DFT results

## NbRu2Al (P4/mmm)
SevenNet-0 (machine-learned potential) results
ΔHf: -0.6 eV/atom

## CaZrIr4 intermetallic (Pmma, orthorhombic), 2 + 2 superlattice
PBEsol results
ΔHf: -0.6 eV/atom

## MoSeTe, sheet
r2SCAN results
remark: doubtful: it includes the strain energy of another functional's geometry
ΔHf: -0.5 eV/atom

## BrClLi6O2 (P4/mmm, tetragonal), 1 + 1 superlattice
r2SCAN results
ΔHf: -2.0 eV/atom

## Nb2Mo4IrPt intermetallic (Pm, monoclinic)
LDA results
ΔHf: -0.2 eV/atom

## potassium copper manganese sulfide KCuMnS2 (I-4m2, tetragonal)
MACE-MPA-0 (machine-learned potential) results
ΔHf: -0.7 eV/atom

## sodium magnesium arsenide NaMgAs (P4/nmm, tetragonal)
PBE results
remark: doubtful: it includes the strain energy of another functional's geometry
ΔHf: -0.6 eV/atom

## V3Ni intermetallic (Pm-3n, cubic)
LDA results
remark: doubtful: it includes the strain energy of another functional's geometry
ΔHf: -0.2 eV/atom

## yttrium gallium nitride Y2GaN3 (P-3m1, trigonal)
PET-OMAD-S (machine-learned potential) results
ΔHf: -1.2 eV/atom

## TaAlAg2 intermetallic (Pccm, orthorhombic), 2 + 2 superlattice
PBEsol results
ΔHf: 0.1 eV/atom

## V4C2AsP (P-3m1), 2 + 2 superlattice
r2SCAN results
ΔHf: -0.7 eV/atom

## GeSiTi (F222, orthorhombic)
revPBE results
ΔHf: -0.4 eV/atom

## BrClCu2 (Pmc21, orthorhombic)
LDA results
ΔHf: -0.5 eV/atom

## NiSn intermetallic (P63/mmc, hexagonal)
r2SCAN results
ΔHf: -0.2 eV/atom
measured: NiSn (phase not stated): formation enthalpy = -62.7 kJ/mol, or -0.325 eV/atom (298 K)

## Ir2Cu3Ni3 intermetallic (P2/m, monoclinic), 1 + 1 superlattice
r2SCAN+rVV10 results
remark: doubtful: it includes the strain energy of another functional's geometry
ΔHf: 0.1 eV/atom

## C15 HfNi2 (Fd-3m)
optB88-vdW results
remark: doubtful: it includes the strain energy of another functional's geometry
ΔHf: -0.5 eV/atom

## platinum palladium telluride PtPdTe4 (P2/m, monoclinic)
PBEsol results
ΔHf: -0.4 eV/atom

## magnesium silicide Mg2Si (Fm-3m, cubic)
PET-MAD-S 1.6 (machine-learned potential) results
ΔHf: -0.2 eV/atom
measured: formation enthalpy = -63.59 kJ/mol (cubic)

## BInNSb (R3m, rhombohedral)
PBE results
ΔHf: 0.1 eV/atom

## LiNaSeTe (P3m1, trigonal), 4 + 4 superlattice
PET-OMAD-S (machine-learned potential) results
ΔHf: -0.7 eV/atom

## N2OSiZr (Cc, monoclinic)
WC results
ΔHf: -2.0 eV/atom

## titanium platinum silicide TiPtSi2 (Pmn21, orthorhombic)
optB88-vdW results
ΔHf: -0.5 eV/atom

## HfZrN2 (C2/m)
PET-OMat-S (machine-learned potential) results
ΔHf: -1.8 eV/atom

## scandium gallium nitride ScGaN2 (P4/mmm, tetragonal)
SevenNet-0 (machine-learned potential) results
ΔHf: -1.0 eV/atom